* bare β-Si3N4(0001): r2SCAN on r2SCAN+rVV10 geometries (remark: the surface is metastable, as it has a lower form) surface-normal component of the clamped-ion dielectric tensor at the center of a thin slab 4.3
* amorphous InGaO_x with In/Ga = 1/2 (atomic ratio): DFT (r2SCAN) (remark: a learned potential made the glass) ion-clamped dielectric constant 3.85, density 5.82 g/cm³
* amorphous InGaZnO4 (cooled at 3 K/ps): DD-PBE0 (remark: a learned potential made the glass) ion-clamped dielectric constant 3.63
* α-cristobalite SiO2(101) surface with 4.9 F atoms per nm²: r2SCAN on r2SCAN+rVV10 geometries surface-normal component of the clamped-ion dielectric tensor at the center of a thin slab 2.2
* bare amorphous Al2O3: r2SCAN on r2SCAN+rVV10 geometries (remark: one small patch, and a learned potential made the glass) surface-normal component of the clamped-ion dielectric tensor at the center of a thin slab 2.8
* amorphous In-Ga-Zn-O (In:Ga:Zn = 1:2:1): DFT (r2SCAN) (remark: a learned potential made the glass) ion-clamped dielectric constant 3.85, density 5.66 g/cm³
* GaAs(110) with 1 ML of OH on Ga and 1 ML of H on As (1 ML = one per top-layer atom of that element): r2SCAN on r2SCAN+rVV10 geometries (remark: the surface is metastable, as it has a lower form) surface-normal component of the clamped-ion dielectric tensor at the center of a thin slab 10.3
* bare Si0.5Ge0.5(100) in the p(2×2) buckled-dimer reconstruction: r2SCAN on r2SCAN+rVV10 geometries (remark: one random arrangement of the alloy) surface-normal component of the clamped-ion dielectric tensor at the center of a thin slab 13.9